Crystal & System & Functional & Remark & net per-cycle W growth at 300 °C [atoms/nm²] \\
\hline
thermal-mode ALD W on W(110) (precursor: W(CO)$_6$, co-reactant: HCOOH) & doses: 10 Pa for 2 s then 100 Pa for 10 s, with 5 s purges & a mean-field microkinetic model on r²SCAN+rVV10//rev-vdW-DF2 (worse than guessing on published processes) & this model missed its lab check; the model has no sink for the precursor's carbon, so any that stays limits growth; saturation is unsure, as dense layers rebuild the surface; self-limited growth, with solid W17O47 favoured & 1.1 \\